First-principles data

GGA-PBEsol run on Pt7Ag (Fm-3m) finished: ν_VRH = 0.360, polycrystalline longitudinal elastic wave velocity v_l = 4.311 km s⁻¹, transverse sound velocity v_t of the polycrystalline aggregate = 2.017 km s⁻¹, Debye temperature derived from elastic moduli = 273.2 K